First-principles data

DFT (r2SCAN) run on Ba6Sr12Ca (space group R-3) finished: average partial charge on barium by Bader partitioning = 0.27 e, average partial charge on strontium by Bader partitioning = -0.03 e, average partial charge on calcium by Bader partitioning = -1.23 e
DFT (r2SCAN) run on CaAg4Si2 (space group Cmmm) finished: average partial charge on calcium by Bader partitioning = 1.43 e, average partial charge on silver by Bader partitioning = -0.23 e, average partial charge on silicon by Bader partitioning = -0.26 e
DFT (r2SCAN) run on TbPdTl (space group P-62m) finished: average partial charge on terbium by Bader partitioning = 1.58 e, average partial charge on palladium by Bader partitioning = -1.08 e, average partial charge on thallium by Bader partitioning = -0.49 e
DFT (r2SCAN) run on Y2WC2 (space group P42/mnm) finished: average partial charge on yttrium by Bader partitioning = 1.57 e, average partial charge on tungsten by Bader partitioning = 0.72 e, average partial charge on carbon by Bader partitioning = -1.93 e